Simulation summary

r2SCAN+rVV10 gives thallium aluminum chromium fluoride (TlAlCrF7) in No. 63 a density of 4.93 g/cm³ and a cohesive energy of 4.81 eV/atom.